With HISS, we obtain for an O(Hf)2 dangling-bond defect near the a-HfO$_2$/ML-MoS$_2$ interface (1.4 Å into the amorphous HfO2 from interface 2, total charge +1, reaction: O-H + H on an anion → bare O + H2) (remark: one path at one site in one model; not checked against measurements) an energy of the initial state relative to the neutral dangling bond alone, H2 in the gas and a hole at the valence edge of monolayer MoS2 of -5.74 eV.